Task: estimate the transition-state theory on rev-vdW-DF2//r2SCAN+rVV10 (no better than guessing on published processes) result for the initial uptake of tetrakis(dimethylamido)molybdenum with no inhibitor on bare W(110) vs. amorphous Si₃N₄ (4.3 nm⁻² NH₂, 4.3 nm⁻² NH) (10 Pa precursor partial pressure) (remark: this method missed its lab check on sticking probabilities; first steps on ideal surfaces, not a film's selectivity; one patch of a glass that a learned potential made; the reference surface relaxed to a lower form; the slab has a lower form; this approach missed its lab check on selectivity; uptake on W(110) may be too high).
Answer: log10 of the W(110)/Si₃N₄ uptake rate ratio at 150 °C 7.3, log10 of the W(110)/Si₃N₄ uptake rate ratio at 250 °C 7.2 and log10 of the W(110)/Si₃N₄ uptake rate ratio at 350 °C 7.1